Relaxed structures from a DFT study of a Si vacancy near the interface of pseudomorphic Si0.5Ge0.5 on Si(001)

They can include metastable forms and reference structures, such as a clean host or a free molecule. Learned potentials proposed many of the starting structures, and made any amorphous part.

A periodic cell (Ge120Si359), relaxed in HSE06:
479
Lattice="12.174 12.174 0 -12.174 12.174 0 0 0 33.1968" pbc="T T T"
Si -0.585 1.818 0.673
Ge -1.831 5.472 0.665
Ge 1.832 6.669 0.714
Si -6.708 7.972 0.684
Si 5.463 7.967 0.685
Ge -3.059 9.166 0.7
Ge 9.112 9.161 0.699
Ge 0.627 10.312 0.698
Si -7.905 11.575 0.725
Si 4.267 11.574 0.725
Ge -4.267 12.772 0.688
Ge 7.905 12.77 0.689
Si -0.584 13.993 0.672
Si -9.13 15.195 0.73
Si 3.044 15.197 0.73
Si -5.504 16.44 0.668
Si 6.672 16.443 0.669
Ge -1.833 17.646 0.665
Ge 1.833 18.845 0.715
Ge 0.626 22.484 0.698
Ge 0.023 0.021 2.112
Ge -1.179 3.628 2.1
Si 2.411 4.814 2.113
Ge -6.099 6.116 2.051
Ge 6.071 6.111 2.052
Ge -2.388 7.32 2.131
Si 1.227 8.497 2.125
Si -7.28 9.768 2.096
Si 4.892 9.765 2.096
Si -3.697 10.965 2.127
Si 8.473 10.96 2.127
Ge 0.024 12.197 2.113
Si -8.522 13.382 2.112
Si 3.652 13.383 2.112
Ge -4.928 14.629 2.109
Ge 7.246 14.629 2.109
Ge -1.179 15.803 2.1
Si 2.414 16.99 2.112
Ge -2.391 19.491 2.131
Si 1.227 20.671 2.125
Si 0.624 4.258 3.524
Ge 4.228 5.474 3.503
Ge -4.275 6.736 3.533
Si -0.537 7.881 3.524
Ge -9.117 9.153 3.51
Ge 3.056 9.152 3.513
Si -5.493 10.368 3.515
Si 6.677 10.363 3.516
Ge -1.859 11.56 3.513
Ge 10.313 11.556 3.511
Si -10.312 12.79 3.516
Si 1.864 12.792 3.518
Si -6.732 13.965 3.521
Si 5.441 13.965 3.521
Ge -3.051 15.218 3.526
Ge 9.124 15.218 3.526
Si 0.626 16.434 3.522
Ge 4.23 17.652 3.501
Ge -4.279 18.905 3.531
Si -0.538 20.054 3.521
Ge 1.221 2.428 4.949
Si 0.022 6.065 4.893
Si 3.646 7.305 4.906
Si -4.889 8.572 4.904
Si 7.28 8.562 4.904
Ge -1.182 9.704 4.913
Si -9.708 11.007 4.908
Si 2.467 11.009 4.91
Si -6.095 12.174 4.906
Si 6.077 12.173 4.905
Ge 1.222 14.605 4.948
Ge 4.861 15.795 4.949
Si 0.024 18.24 4.891
Si 3.647 19.483 4.904
Ge -1.183 21.874 4.911
Ge -3.68 4.876 4.972
Ge -2.455 13.389 5
Ge 9.719 13.386 4.998
Ge -7.313 15.792 4.95
Ge -3.681 17.048 4.973
Ge 1.843 6.659 6.32
Ge -6.702 7.908 6.298
Ge 5.47 7.897 6.305
Ge -3.053 9.1 6.338
Ge 0.644 10.428 6.342
Si -7.91 11.599 6.283
Si 4.265 11.6 6.287
Si -4.331 12.795 6.34
Si 7.842 12.792 6.337
Ge 1.843 18.838 6.318
Ge -3.056 21.263 6.331
Ge 0.644 22.597 6.341
Si -0.601 1.815 6.384
Si 3.035 3.053 6.373
Ge -1.782 5.48 6.359
Si -0.601 13.996 6.383
Si 3.035 15.234 6.374
Si -5.491 16.391 6.367
Si 6.683 16.394 6.364
Ge -1.78 17.655 6.354
Si -1.183 3.625 7.736
Ge 1.201 8.527 7.741
Ge -7.324 9.782 7.711
Ge 4.852 9.779 7.711
Ge -3.623 11.002 7.746
Ge 8.549 10.989 7.732
Si -4.916 14.589 7.734
Si 7.258 14.589 7.728
Si -1.182 15.805 7.736
Ge 1.201 20.7 7.747
Si 0.007 0.04 7.795
Si 2.464 4.846 7.757
Si -2.459 7.284 7.77
Si 0.006 12.224 7.795
Ge -8.519 13.387 7.756
Ge 3.655 13.394 7.756
Si 2.462 17.029 7.757
Ge -6.096 18.216 7.776
Ge 6.079 18.228 7.763
Si -2.456 19.453 7.769
Si -4.259 6.699 9.139
Ge -3.045 15.196 9.092
Ge 9.128 15.187 9.091
Si -4.251 18.867 9.142
Ge 0.633 4.232 9.169
Si 4.238 5.424 9.177
Ge -0.649 7.909 9.19
Ge -9.142 9.155 9.194
Ge 3.032 9.153 9.188
Ge -5.479 10.374 9.169
Ge 6.702 10.369 9.165
Si 10.383 11.546 9.152
Si -1.788 11.571 9.166
Si -10.356 12.791 9.175
Si 1.814 12.807 9.174
Si -6.695 14.036 9.164
Si 5.481 14.047 9.161
Ge 0.628 16.42 9.172
Si 4.241 17.622 9.164
Ge -0.649 20.078 9.196
Ge -3.661 4.872 10.526
Si 2.393 11.005 10.538
Ge -3.657 17.045 10.541
Si 1.267 2.407 10.592
Si 0.043 6.077 10.565
Ge 3.66 7.26 10.589
Ge -4.872 8.502 10.586
Ge 7.322 8.498 10.585
Si -1.262 9.762 10.562
Si -9.774 10.999 10.556
Ge -6.069 12.241 10.602
Ge 6.108 12.241 10.587
Ge -2.421 13.386 10.588
Ge 9.742 13.351 10.566
Si 1.268 14.604 10.593
Si -7.358 15.79 10.573
Si 4.827 15.824 10.552
Si 0.036 18.256 10.584
Ge 3.654 19.44 10.6
Si -1.256 21.929 10.571
Ge -1.793 5.487 11.944
Ge 0.581 10.376 11.947
Ge -0.564 1.792 11.995
Si 1.824 6.631 11.978
Si -6.697 7.889 11.999
Si 5.49 7.883 11.977
Si -3.05 9.19 11.967
Si 9.136 9.185 11.986
Ge -7.965 11.6 11.981
Ge 4.203 11.615 11.951
Si -4.232 12.803 12.027
Si 7.939 12.791 12.023
Ge -0.554 14.03 12.027
Si -9.138 15.18 12.013
Si 3.047 15.242 11.984
Ge -5.514 16.388 11.969
Ge 6.662 16.402 11.968
Ge -1.799 17.676 11.976
Si 1.818 18.819 11.996
Ge 0.587 22.532 11.962
Ge 1.217 8.486 13.342
Ge 4.87 9.735 13.332
Ge -1.212 3.65 13.415
Si 2.433 4.837 13.377
Ge 6.053 6.074 13.421
Ge -2.467 7.339 13.357
Ge -7.308 9.729 13.384
Si -3.61 10.987 13.366
Si 8.559 10.98 13.378
Si -0.016 12.168 13.403
Si -8.564 13.376 13.437
Si 3.643 13.444 13.36
Si -4.839 14.6 13.399
Si 7.333 14.599 13.38
Si 2.436 17.042 13.403
Ge 6.056 18.258 13.436
Ge -2.466 19.521 13.406
Ge 1.216 20.658 13.382
Si -0.019 24.308 13.424
Ge -1.177 15.897 13.499
Si 0.641 4.253 14.772
Si 4.21 5.447 14.806
Si -4.242 6.656 14.783
Ge -0.627 7.942 14.81
Ge 3.057 9.084 14.799
Ge -5.433 10.378 14.779
Ge 6.71 10.39 14.76
Si -1.817 11.564 14.77
Si 10.35 11.559 14.79
Ge 1.824 12.816 14.757
Ge -6.697 13.995 14.797
Ge 5.482 14.008 14.777
Si 9.099 15.24 14.779
Si -3.07 15.254 14.801
Si 4.216 17.628 14.831
Si -4.273 18.841 14.8
Ge -10.387 12.674 14.875
Si 0.682 16.566 14.892
Ge -0.621 20.136 14.874
Ge 3.049 21.236 14.865
Ge 1.219 2.442 16.215
Si -3.651 4.86 16.169
Ge 0.011 6.054 16.198
Si 3.634 7.246 16.199
Ge -4.793 8.493 16.173
Ge 7.25 8.498 16.172
Si -1.211 9.791 16.191
Ge 2.443 10.967 16.206
Si -6.123 12.155 16.212
Si 6.075 12.185 16.198
Ge -2.462 13.396 16.173
Ge 9.711 13.399 16.164
Ge 1.221 14.669 16.218
Si -7.301 15.845 16.19
Si 4.877 15.842 16.184
Si -3.63 17.063 16.183
Si -1.279 21.961 16.247
Si 3.701 19.426 16.261
Ge -9.876 10.771 16.431
Ge 0.153 18.421 16.422
Si -6.627 7.882 17.544
Si 9.063 9.152 17.546
Si 6.704 16.439 17.539
Si -5.466 16.454 17.543
Si -0.631 1.808 17.579
Si -1.847 5.44 17.565
Si 1.839 6.688 17.591
Si 5.421 7.894 17.57
Si -2.985 9.14 17.576
Si 0.589 10.364 17.578
Si -7.92 11.515 17.603
Si 4.283 11.587 17.583
Si -4.306 12.765 17.573
Si 7.876 12.783 17.568
Si -0.628 14.023 17.587
Si -9.088 15.215 17.582
Si 3.09 15.256 17.578
Si -1.819 17.684 17.583
Si 2.063 19.15 17.933
Si 0.364 22.253 17.912
Si -1.229 3.63 18.94
Si 2.45 4.859 18.939
Si -6.057 6.069 18.928
Si 6.09 6.091 18.92
Si -2.41 7.29 18.917
Si 1.212 8.527 18.924
Si -7.28 9.671 18.905
Si 4.852 9.74 18.925
Si -3.66 10.947 18.923
Si 8.488 10.968 18.929
Si -0.011 12.193 18.931
Si -8.521 13.367 18.929
Si 3.661 13.416 18.936
Si -4.879 14.617 18.911
Si 7.296 14.617 18.915
Si -1.222 15.854 18.935
Si -2.45 19.533 18.895
Si 12.112 12.15 18.953
Si 2.502 17.076 18.963
Si -0.534 20.394 19.962
Si 2.969 20.99 19.965
Si 0.616 4.232 20.28
Si 4.272 5.479 20.292
Si -4.239 6.697 20.279
Si -0.597 7.894 20.288
Si 3.029 9.147 20.286
Si -5.477 10.318 20.286
Si 6.677 10.339 20.287
Si -1.836 11.568 20.284
Si 10.28 11.629 20.314
Si -10.365 12.725 20.257
Si 1.819 12.814 20.279
Si -6.698 13.997 20.279
Si 5.491 13.99 20.293
Si -3.05 15.225 20.277
Si 9.11 15.232 20.29
Si 0.625 16.495 20.259
Si 4.331 17.591 20.324
Si -4.258 18.892 20.276
Si -9.793 10.756 21.432
Si 0.055 18.462 21.435
Si 1.221 2.393 21.629
Si -3.649 4.88 21.649
Si 0.012 6.065 21.643
Si 3.648 7.312 21.637
Si -4.849 8.513 21.643
Si 7.29 8.521 21.642
Si -1.216 9.734 21.633
Si 2.425 10.98 21.64
Si -6.098 12.153 21.619
Si 6.083 12.164 21.646
Si -2.447 13.396 21.636
Si 1.21 14.652 21.629
Si -7.297 15.823 21.642
Si -3.642 17.065 21.621
Si 3.684 19.444 21.596
Si -1.248 21.949 21.587
Si 9.699 13.432 21.673
Si 4.905 15.785 21.68
Si -7.971 11.467 22.874
Si -1.768 17.751 22.877
Si 1.83 18.892 22.934
Si 0.604 22.501 22.93
Si -0.611 1.825 22.997
Si -1.817 5.473 23.003
Si 1.83 6.689 22.999
Si -6.686 7.91 22.976
Si 5.468 7.915 23.001
Si -3.031 9.127 23.003
Si 9.125 9.13 22.974
Si 0.604 10.356 22.995
Si 4.252 11.572 23.001
Si -4.274 12.773 22.989
Si 7.893 12.787 23.02
Si -0.613 14.02 22.982
Si -9.133 15.199 22.984
Si 3.04 15.22 22.999
Si -5.466 16.443 22.991
Si 6.716 16.428 23.023
Si 2.437 4.855 24.35
Si -7.313 9.729 24.323
Si 8.527 10.953 24.348
Si -0.007 12.189 24.348
Si -8.542 13.324 24.279
Si -4.868 14.608 24.34
Si -1.199 15.894 24.282
Si 2.42 17.064 24.322
Si -2.424 19.488 24.326
Si 1.215 20.697 24.319
Si 0.011 24.329 24.32
Si -1.211 3.648 24.363
Si 6.086 6.087 24.353
Si -2.429 7.3 24.36
Si 1.215 8.523 24.351
Si 4.865 9.743 24.355
Si -3.653 10.955 24.351
Si 3.644 13.396 24.36
Si 7.306 14.607 24.384
Si 6.082 18.261 24.351
Si -3.033 3.036 25.727
Si 0.613 4.264 25.717
Si 4.261 5.467 25.708
Si -4.262 6.693 25.711
Si -0.607 7.917 25.718
Si 3.04 9.13 25.711
Si -5.489 10.343 25.693
Si 6.698 10.346 25.707
Si -1.829 11.574 25.709
Si 10.36 11.556 25.697
Si -10.348 12.773 25.687
Si 1.819 12.787 25.713
Si -6.713 13.966 25.661
Si 5.469 14.005 25.722
Si -3.026 15.249 25.666
Si 0.606 16.451 25.691
Si 4.246 17.659 25.697
Si -4.25 18.87 25.696
Si -0.603 20.091 25.695
Si 3.036 21.304 25.688
Si -2.427 13.418 27.047
Si -7.31 15.796 27.042
Si 1.224 2.428 27.059
Si -3.653 4.866 27.075
Si 0.002 6.09 27.078
Si 3.649 7.298 27.064
Si -4.876 8.521 27.062
Si 7.309 8.518 27.062
Si -1.22 9.747 27.072
Si -9.738 10.955 27.053
Si 2.432 10.959 27.067
Si -6.09 12.17 27.052
Si 6.087 12.172 27.068
Si 9.753 13.379 27.072
Si 1.213 14.624 27.059
Si 4.859 15.835 27.068
Si -3.65 17.043 27.058
Si -0.002 18.269 27.063
Si 3.642 19.483 27.058
Si -1.214 21.91 27.066
Si -0.597 1.821 28.429
Si -1.827 5.478 28.435
Si 1.828 6.699 28.436
Si -6.704 7.907 28.418
Si 5.478 7.902 28.416
Si -3.052 9.136 28.427
Si 9.129 9.131 28.427
Si 0.61 10.355 28.429
Si -7.915 11.564 28.416
Si 4.259 11.564 28.426
Si -4.262 12.795 28.405
Si 7.914 12.779 28.426
Si -0.605 14.009 28.424
Si -9.128 15.212 28.422
Si 3.038 15.226 28.427
Si -5.482 16.416 28.409
Si 6.69 16.432 28.43
Si -1.827 17.653 28.424
Si 1.823 18.876 28.427
Si 0.615 22.526 28.421
Si -1.212 3.647 29.79
Si 2.441 4.868 29.786
Si -2.446 7.307 29.788
Si 1.218 8.532 29.79
Si -7.307 9.735 29.772
Si 4.869 9.73 29.774
Si -3.655 10.972 29.779
Si 8.52 10.958 29.791
Si -12.158 12.174 29.791
Si 0.011 12.184 29.787
Si -8.523 13.387 29.784
Si 3.649 13.394 29.784
Si -4.875 14.601 29.787
Si 7.299 14.601 29.791
Si -1.215 15.829 29.79
Si 2.437 17.052 29.79
Si -6.096 18.244 29.773
Si 6.077 18.258 29.786
Si -2.444 19.475 29.786
Si 1.218 20.706 29.787
Si 0.622 4.252 31.147
Si -4.277 6.698 31.148
Si -0.615 7.92 31.137
Si -9.123 9.134 31.147
Si 3.051 9.133 31.149
Si 6.683 10.346 31.141
Si -5.489 10.354 31.134
Si -1.82 11.577 31.135
Si 10.357 11.572 31.139
Si -3.044 15.211 31.143
Si 9.131 15.21 31.146
Si 0.619 16.43 31.149
Si -4.279 18.863 31.141
Si -0.614 20.092 31.135
Si 4.261 5.476 31.158
Si -10.334 12.778 31.163
Si 1.837 12.782 31.161
Si -6.708 14.001 31.153
Si 5.465 14.002 31.155
Si 4.259 17.655 31.162
Si 1.238 2.433 32.526
Si -3.689 4.855 32.494
Si 0.006 6.09 32.476
Si 3.669 7.316 32.512
Si -4.896 8.529 32.5
Si 7.275 8.518 32.5
Si -1.22 9.75 32.487
Si -9.698 10.957 32.523
Si 2.475 10.959 32.52
Si -6.119 12.165 32.504
Si 6.054 12.163 32.505
Si -2.407 13.397 32.509
Si 9.767 13.394 32.51
Si 1.238 14.61 32.525
Si -7.329 15.819 32.529
Si 4.846 15.822 32.53
Si -3.691 17.027 32.493
Si 0.005 18.266 32.479
Si 3.67 19.495 32.515
Si -1.22 21.919 32.489

A periodic cell (Ge120Si359, charge -1, net moment 1 μB), relaxed in HSE06:
479
Lattice="12.174 12.174 0 -12.174 12.174 0 0 0 33.1968" pbc="T T T"
Si -0.585 1.817 0.673
Ge -1.832 5.471 0.665
Ge 1.83 6.668 0.714
Si -6.712 7.969 0.686
Si 5.461 7.966 0.685
Ge -3.061 9.164 0.701
Ge 9.111 9.159 0.698
Ge 0.625 10.31 0.699
Si -7.908 11.573 0.726
Si 4.266 11.573 0.725
Ge -4.269 12.77 0.689
Ge 7.905 12.769 0.689
Si -0.586 13.992 0.672
Si -9.132 15.194 0.731
Si 3.043 15.195 0.73
Si -5.505 16.439 0.667
Si 6.671 16.441 0.669
Ge -1.834 17.644 0.663
Ge 1.831 18.843 0.714
Ge 0.625 22.483 0.699
Ge -1.179 3.628 2.1
Si 2.412 4.814 2.112
Ge -6.1 6.115 2.053
Ge 6.072 6.111 2.051
Ge -2.388 7.32 2.131
Si 1.227 8.497 2.125
Si -7.28 9.767 2.098
Si 4.893 9.765 2.095
Si -3.697 10.964 2.128
Si 8.475 10.961 2.126
Ge -12.151 12.195 2.113
Ge 0.024 12.196 2.113
Si -8.523 13.382 2.113
Si 3.652 13.382 2.112
Ge -4.927 14.628 2.109
Ge 7.247 14.628 2.109
Ge -1.179 15.803 2.099
Si 2.413 16.99 2.111
Ge -2.389 19.491 2.13
Si 1.227 20.67 2.125
Si 0.625 4.26 3.524
Ge 4.228 5.477 3.502
Ge -4.276 6.738 3.533
Si -0.537 7.883 3.523
Ge -9.118 9.155 3.511
Ge 3.057 9.155 3.512
Si -5.494 10.369 3.515
Si 6.678 10.367 3.514
Ge -1.859 11.562 3.513
Ge 10.313 11.559 3.512
Si -10.312 12.792 3.517
Si 1.864 12.794 3.517
Si -6.732 13.967 3.521
Si 5.441 13.968 3.521
Ge -3.05 15.22 3.525
Ge 9.124 15.22 3.526
Si 0.625 16.436 3.522
Ge 4.228 17.654 3.501
Ge -4.278 18.907 3.53
Si -0.538 20.056 3.521
Ge 1.222 2.432 4.949
Si 0.025 6.069 4.892
Si 3.648 7.31 4.904
Si -4.887 8.575 4.905
Si 7.284 8.569 4.901
Ge -1.179 9.707 4.913
Si -9.707 11.011 4.909
Si 2.469 11.013 4.91
Si -6.093 12.178 4.906
Si 6.078 12.177 4.904
Ge 1.223 14.608 4.948
Ge -7.311 15.796 4.949
Ge 4.86 15.798 4.948
Si 0.025 18.244 4.891
Si 3.648 19.486 4.905
Ge -1.181 21.878 4.911
Ge -3.679 4.88 4.972
Ge -2.451 13.392 5
Ge 9.72 13.39 4.999
Ge -3.678 17.053 4.972
Ge 1.845 6.667 6.318
Ge -6.7 7.913 6.298
Ge 5.474 7.908 6.3
Ge -3.051 9.106 6.338
Ge 0.646 10.434 6.344
Si -7.908 11.605 6.283
Si 4.266 11.607 6.287
Si -4.328 12.801 6.339
Si 7.842 12.798 6.338
Ge 1.844 18.843 6.319
Ge -3.054 21.27 6.33
Ge 0.645 22.602 6.341
Si -0.601 1.822 6.384
Si 3.037 3.061 6.372
Ge -1.78 5.486 6.356
Si -0.598 14.001 6.385
Si 3.034 15.24 6.373
Si -5.488 16.398 6.365
Si 6.683 16.4 6.362
Ge -1.778 17.66 6.355
Si -1.183 3.634 7.734
Ge 1.205 8.534 7.743
Ge -7.32 9.789 7.711
Ge 4.856 9.787 7.71
Ge -3.618 11.009 7.745
Ge 8.552 10.996 7.733
Si -4.91 14.597 7.732
Si 7.257 14.597 7.727
Si -1.178 15.811 7.737
Ge 1.204 20.707 7.747
Si 0.009 0.048 7.795
Si 2.468 4.856 7.753
Si -2.455 7.289 7.769
Si 0.011 12.23 7.798
Ge -8.515 13.396 7.754
Ge 3.655 13.402 7.756
Si 2.464 17.035 7.757
Ge -6.087 18.23 7.768
Ge 6.081 18.234 7.763
Si -2.451 19.461 7.769
Si -4.254 6.705 9.136
Ge -3.041 15.205 9.094
Ge 9.126 15.198 9.088
Si -4.246 18.876 9.141
Ge 0.635 4.244 9.164
Si 4.247 5.446 9.165
Ge -0.645 7.917 9.19
Ge -9.138 9.164 9.193
Ge 3.037 9.164 9.19
Ge -5.473 10.383 9.166
Ge 6.705 10.378 9.167
Si -1.784 11.58 9.168
Si 10.384 11.555 9.153
Si -10.353 12.801 9.173
Si 1.818 12.816 9.179
Si -6.688 14.048 9.159
Si 5.478 14.057 9.161
Ge 0.632 16.429 9.175
Si 4.242 17.631 9.165
Ge -0.646 20.088 9.197
Ge -3.662 4.881 10.53
Si 2.401 11.015 10.544
Ge -3.648 17.057 10.542
Si 1.271 2.423 10.584
Si 0.046 6.086 10.565
Ge 3.667 7.272 10.59
Ge -4.863 8.509 10.581
Ge 7.328 8.507 10.587
Si -1.256 9.772 10.563
Si -9.77 11.01 10.553
Ge -6.061 12.252 10.596
Ge 6.107 12.253 10.585
Ge -2.413 13.397 10.591
Ge 9.74 13.365 10.562
Si 1.272 14.614 10.598
Si -7.342 15.817 10.554
Si 4.827 15.834 10.556
Si 0.042 18.266 10.586
Ge 3.659 19.449 10.6
Si -1.252 21.939 10.572
Ge -1.791 5.497 11.945
Ge 0.586 10.388 11.949
Ge -0.563 1.808 11.983
Si 1.828 6.646 11.976
Si -6.687 7.9 11.991
Si 5.497 7.893 11.981
Si -3.045 9.199 11.966
Si 9.14 9.197 11.988
Ge -7.956 11.615 11.972
Ge 4.211 11.622 11.961
Si -4.227 12.814 12.026
Si 7.934 12.806 12.019
Ge -0.55 14.046 12.034
Si -9.121 15.219 11.981
Si 3.049 15.254 11.993
Ge -5.505 16.403 11.969
Ge 6.658 16.416 11.974
Ge -1.792 17.691 11.98
Si 1.823 18.831 11.998
Ge 0.593 22.544 11.961
Ge 1.222 8.499 13.345
Ge 4.886 9.742 13.345
Ge -1.209 3.66 13.415
Si 2.439 4.854 13.372
Ge 6.065 6.086 13.427
Ge -2.466 7.349 13.357
Ge -7.299 9.738 13.37
Si -3.605 10.997 13.365
Si 8.562 10.999 13.369
Si -0.01 12.181 13.406
Si 12.16 12.159 13.409
Si -8.539 13.427 13.389
Si 3.648 13.454 13.366
Si -4.828 14.614 13.398
Si 7.331 14.612 13.383
Si 2.436 17.057 13.413
Ge 6.049 18.273 13.444
Ge -2.453 19.536 13.412
Ge 1.225 20.671 13.383
Ge -1.166 15.916 13.509
Si -3.074 3.074 14.78
Si 0.646 4.271 14.768
Si 4.217 5.458 14.805
Si -4.243 6.666 14.783
Ge -0.625 7.954 14.809
Ge 3.064 9.094 14.802
Ge -5.429 10.389 14.774
Ge 6.732 10.392 14.775
Si -1.812 11.575 14.77
Si 10.353 11.569 14.773
Ge -10.35 12.747 14.798
Ge 1.827 12.83 14.764
Ge -6.687 14.01 14.788
Ge 5.482 14.022 14.787
Si -3.061 15.267 14.805
Si 4.205 17.658 14.848
Si -4.259 18.852 14.808
Si 0.683 16.596 14.912
Ge -0.613 20.162 14.881
Ge 3.063 21.267 14.853
Ge 1.221 2.459 16.2
Si -3.652 4.87 16.168
Ge 0.014 6.069 16.197
Si 3.65 7.257 16.203
Ge -4.799 8.502 16.173
Ge 7.304 8.508 16.201
Si -1.212 9.801 16.192
Ge 2.447 10.976 16.21
Si -6.108 12.172 16.206
Si 6.083 12.192 16.203
Ge -2.451 13.407 16.175
Ge 9.719 13.406 16.158
Ge 1.224 14.686 16.223
Si -7.296 15.853 16.188
Si 4.868 15.86 16.192
Si -3.621 17.071 16.192
Si -1.222 22.011 16.241
Ge -9.841 10.886 16.32
Si 3.671 19.457 16.28
Ge 0.155 18.455 16.449
Si -6.635 7.89 17.542
Si 6.704 16.443 17.542
Si -5.463 16.46 17.545
Si -0.625 1.821 17.576
Si -1.848 5.454 17.562
Si 1.848 6.693 17.59
Si 5.446 7.901 17.573
Si -2.99 9.149 17.574
Si 9.143 9.149 17.57
Si 0.591 10.366 17.579
Si -7.91 11.532 17.573
Si 4.287 11.595 17.587
Si -4.296 12.776 17.569
Si 7.891 12.778 17.57
Si -0.621 14.028 17.593
Si -9.087 15.218 17.576
Si 3.08 15.282 17.596
Si -1.817 17.691 17.601
Si 0.523 22.309 17.781
Si 2.038 19.226 17.99
Si -1.233 3.64 18.928
Si 2.446 4.856 18.936
Si -6.067 6.073 18.928
Si 6.088 6.089 18.93
Si -2.416 7.299 18.915
Si 1.214 8.527 18.924
Si -7.315 9.674 18.894
Si 4.861 9.742 18.926
Si -3.671 10.95 18.922
Si 8.509 10.959 18.929
Si -0.012 12.191 18.934
Si -8.519 13.366 18.919
Si 3.656 13.425 18.938
Si -4.878 14.62 18.912
Si 7.298 14.613 18.912
Si -1.219 15.852 18.945
Si -0.035 24.308 18.887
Si 2.477 17.109 18.977
Si -2.415 19.519 18.95
Si 2.912 20.962 19.922
Si -0.487 20.212 20.103
Si -10.372 12.717 20.234
Si 0.61 4.228 20.274
Si 4.266 5.471 20.291
Si -4.244 6.69 20.277
Si -0.598 7.892 20.285
Si 3.035 9.14 20.285
Si -5.501 10.313 20.271
Si 6.691 10.331 20.285
Si -1.843 11.564 20.283
Si 10.332 11.576 20.287
Si 1.821 12.8 20.284
Si -6.7 13.992 20.274
Si 5.493 13.985 20.293
Si -3.052 15.221 20.282
Si 9.118 15.212 20.286
Si 0.619 16.474 20.289
Si 4.321 17.589 20.328
Si -4.257 18.881 20.277
Si -9.817 10.736 21.406
Si 1.217 2.38 21.616
Si -3.649 4.865 21.642
Si 0.009 6.059 21.639
Si 3.647 7.303 21.638
Si -4.868 8.508 21.636
Si 7.293 8.511 21.646
Si -1.222 9.728 21.632
Si 2.427 10.966 21.641
Si -6.109 12.144 21.614
Si 6.088 12.155 21.642
Si -2.454 13.387 21.64
Si 9.721 13.388 21.645
Si 1.207 14.628 21.637
Si -7.305 15.813 21.642
Si -3.654 17.052 21.634
Si -0.008 18.36 21.553
Si 3.651 19.442 21.587
Si -1.241 21.879 21.585
Si 4.901 15.78 21.678
Si -7.992 11.45 22.856
Si 0.593 22.48 22.924
Si -0.612 1.809 22.987
Si -1.821 5.463 22.998
Si 1.827 6.68 22.997
Si -6.71 7.9 22.966
Si 5.469 7.906 23.001
Si -3.044 9.118 22.995
Si 0.601 10.344 22.994
Si 4.256 11.562 23
Si -4.285 12.762 22.987
Si 7.907 12.771 23.006
Si -0.619 14.002 22.992
Si -9.142 15.186 22.978
Si 3.039 15.209 23.003
Si -5.477 16.429 22.994
Si 6.714 16.419 23.019
Si -1.804 17.678 22.953
Si 1.819 18.86 22.955
Si -3.047 21.295 22.982
Si 2.433 4.844 24.345
Si -7.324 9.722 24.315
Si -3.66 10.945 24.35
Si -8.552 13.308 24.269
Si -4.879 14.592 24.343
Si -1.224 15.842 24.331
Si 2.422 17.046 24.339
Si 6.073 18.254 24.344
Si -2.437 19.472 24.34
Si 1.211 20.682 24.32
Si 0.007 24.312 24.312
Si -1.214 3.635 24.354
Si -2.436 7.291 24.354
Si 1.211 8.512 24.35
Si 4.863 9.733 24.356
Si 8.519 10.939 24.352
Si -0.01 12.173 24.352
Si 3.646 13.385 24.36
Si 7.311 14.593 24.372
Si -6.093 18.251 24.355
Si 0.608 4.252 25.712
Si 4.255 5.457 25.706
Si -4.27 6.685 25.706
Si -0.614 7.907 25.715
Si 3.036 9.121 25.71
Si -5.499 10.333 25.688
Si 6.692 10.339 25.713
Si 10.356 11.546 25.695
Si -1.836 11.56 25.711
Si -10.356 12.761 25.683
Si 1.818 12.777 25.713
Si -6.726 13.95 25.658
Si 5.474 13.993 25.718
Si -3.047 15.212 25.697
Si 9.139 15.2 25.721
Si 0.6 16.433 25.703
Si 4.248 17.644 25.704
Si -4.26 18.86 25.706
Si -0.609 20.079 25.698
Si 3.031 21.292 25.687
Si -7.316 15.785 27.04
Si 1.22 2.418 27.055
Si -3.656 4.857 27.07
Si -0.003 6.08 27.073
Si 3.644 7.289 27.063
Si -4.883 8.513 27.059
Si 7.301 8.51 27.067
Si -1.225 9.735 27.073
Si -9.743 10.945 27.051
Si 2.429 10.95 27.068
Si -6.098 12.158 27.051
Si 6.083 12.164 27.071
Si -2.439 13.39 27.067
Si 9.75 13.37 27.069
Si 1.212 14.61 27.066
Si 4.864 15.821 27.069
Si -3.659 17.029 27.065
Si -0.006 18.257 27.066
Si 3.64 19.473 27.058
Si -1.218 21.901 27.066
Si -0.6 1.814 28.427
Si -1.832 5.47 28.431
Si 1.823 6.692 28.433
Si -6.707 7.899 28.418
Si 5.471 7.895 28.42
Si -3.059 9.127 28.426
Si 9.125 9.124 28.428
Si 0.605 10.347 28.428
Si -7.922 11.555 28.416
Si 4.255 11.558 28.428
Si -4.274 12.775 28.416
Si 7.912 12.771 28.426
Si -0.61 13.997 28.428
Si -9.133 15.204 28.42
Si 3.039 15.215 28.429
Si -5.491 16.406 28.412
Si 6.692 16.423 28.432
Si -1.832 17.643 28.427
Si 1.82 18.868 28.428
Si 0.61 22.518 28.42
Si -1.214 3.641 29.788
Si 2.438 4.862 29.784
Si -2.45 7.298 29.786
Si 1.215 8.525 29.789
Si -7.31 9.728 29.773
Si 4.865 9.724 29.776
Si -3.662 10.957 29.786
Si 8.518 10.952 29.791
Si -12.16 12.168 29.789
Si 0.008 12.174 29.79
Si -8.526 13.381 29.783
Si 3.647 13.387 29.788
Si -4.881 14.592 29.79
Si 7.3 14.594 29.793
Si -1.218 15.82 29.791
Si 2.436 17.045 29.789
Si -6.102 18.236 29.775
Si 6.076 18.251 29.786
Si -2.448 19.468 29.786
Si 1.216 20.699 29.786
Si 0.619 4.247 31.146
Si -4.28 6.692 31.149
Si -0.619 7.915 31.136
Si -9.127 9.129 31.147
Si 3.047 9.128 31.149
Si -5.495 10.345 31.14
Si 6.681 10.342 31.141
Si -1.824 11.57 31.137
Si 10.355 11.568 31.139
Si -3.048 15.205 31.144
Si 9.131 15.205 31.146
Si 0.617 16.425 31.148
Si -4.283 18.858 31.141
Si -0.617 20.088 31.135
Si 4.256 5.471 31.159
Si -10.337 12.773 31.163
Si 1.834 12.777 31.163
Si -6.713 13.995 31.155
Si 5.464 13.997 31.157
Si 4.257 17.65 31.162
Si 1.236 2.43 32.525
Si -3.69 4.85 32.494
Si 0.004 6.087 32.475
Si 3.667 7.313 32.513
Si -4.899 8.522 32.503
Si 7.273 8.514 32.499
Si -1.222 9.745 32.488
Si -9.7 10.953 32.523
Si 2.473 10.955 32.522
Si -6.122 12.16 32.506
Si 6.054 12.159 32.505
Si -2.409 13.392 32.509
Si 9.767 13.39 32.51
Si 1.236 14.607 32.526
Si -7.331 15.815 32.529
Si 4.845 15.818 32.53
Si -3.693 17.023 32.493
Si 0.004 18.262 32.477
Si 3.668 19.491 32.515
Si -1.221 21.916 32.489
